First-principles data

BaSrHfPbO$_{6}$ [F-43m, no. 216]
functional: HSE
theoretical E$_{g}$: 4.08 eV